DFT results

[PBEsol ΔSCF on r2SCAN+rVV10 geometries] SiO₂(101) (α-cristobalite, OSiMe3: 2.4 nm⁻², OH: 2.4 nm⁻²), C atom (in a molecule with no bond to the surface; bonded to H and 2 C; one of 4 alike) of intact adsorbed benzotriazole, 0.61 nm⁻² coverage (remark: not checked against measurements; one of several forms of this termination): core-level C 1s binding-energy shift (relative to C bonded to H and 2 C in gaseous benzotriazole, a mean over 4 such atoms) = -0.73 eV